Simulation summary

## C₆H₆LiNO₄ [P2₁/c, #14]
r2SCAN+rVV10 results
ω$_{max}$: 3481 cm^-1
highest zone-center longitudinal optical phonon frequency: 3481 cm^-1
phonon band center: 1024 cm^-1
Debye temperature from the first moment of the phonon density of states: 1964 K
maximum phonon gap: 1424 cm^-1
zero-point energy: 190.4 meV per atom

## C54 RuAl$_2$
r2SCAN+SOC results
remark: The undoped crystal's own electrons and holes change the coefficient by 10 μV/K or more up to 10¹⁸ per cm³ at 300 K, up to 10¹⁹ at 600 K and up to 10¹⁹ at 900 K, and the second set's often at heavier doping and lower temperature too. Those values hang on the gap, and on giving electrons and holes the same relaxation time. HSE06 gives these bands a gap of 0.58 eV
S$_{undoped}$(300 K) with DOS scattering: 291 uV/K
S$_{undoped}$(600 K) with DOS scattering: 172 uV/K
S$_{undoped}$(900 K) with DOS scattering: 131 uV/K